Computed values

crystal	method	remark	log10 k_b (s⁻¹ per site, unit coverages) at 300 °C
Al(C₂H₅)I* → AlI* + C₂H₅* on Al-terminated Al₃Ta(110)	harmonic transition-state theory on optB88-vdW//rev-vdW-DF2	the same calculation in rev-vdW-DF2 missed its lab check on barriers; the surface itself rearranges; the saddle has no imaginary mode on a rigid slab	9.8
reaction SiClN(CH3)2* → N(CH3)2* + SiCl* on Si/Ti-terminated C54-TiSi2(131) (axes a < b < c)	harmonic transition-state theory on r2SCAN+rVV10//rev-vdW-DF2	the same calculation in rev-vdW-DF2 missed its lab check on barriers; only an estimate, as no saddle converged; a reactant or product has no intact minimum	9.9